First-principles data

* SmVO3 in Pnma, (121) surface: DFT (r2SCAN) E_ads of intact CH4 with the calculation's own functional -0.15 eV
* monoclinic AlNbO4 in C2/m, (001) surface: DFT (r2SCAN) E_ads of intact CH4 with the calculation's own functional -0.08 eV